## calcium iridium germanide CaIrGe$_{3}$ (I4mm, No. 107)
r²SCAN results
phonon energy at which the cumulative resistivity at 77 K reaches 50% of its total: 11 meV